Computed values

compound	symmetry	system	functional	remark	result	measured
GeSc2Se2Te2	I-4m2	-	revPBE	-	formation energy -1.02 eV/atom	-
Fe6PtAu	P4/mmm	+0.75% uniaxial strain along [110]	PBEsol	-	mean transverse strain -0.260 %	-
NbVLi2O6	P4/m	-	PBEsol	-	formation energy -2.39 eV/atom	-
Sc2Sb2S3Te3	Cm	-	PET-OMat-S+D3(BJ) (machine-learned potential)	-	shear modulus (Hill average) 20.57 GPa; Young's modulus (Hill average) 51.31 GPa	-
B3 ZnO	-	uniaxial strain ε = +0.8% along [111]	PBE	-	lattice constant a 4.624 Å; density 5.468 g/cm³; mean distance to the nearest neighbour 2.002 Å; shortest distance from Zn to its first shell of neighbours 2.002 Å; longest distance from Zn to its first shell of neighbours 2.004 Å; mean transverse strain -0.230 %	unstrained ZnO (wurtzite, P63mc): density = 5.675 g/cm³ (298 K, X-ray); unstrained ZnO (zinc-blende, F-43m): a = 4.47 Å
CrMoO6	-	sheet, +0.5% biaxial strain in its plane	HSE06	doubtful	electron affinity 7.37 eV	-
LiPt2Sn	P63/mmc	-	PBE	doubtful	density of states within about 0.2 eV of the Fermi level 0.400 states/eV per atom	-
SnCdO3	C2/m	-	PBE	doubtful	hole mass (harmonic mean over directions) 1.975 m_e	-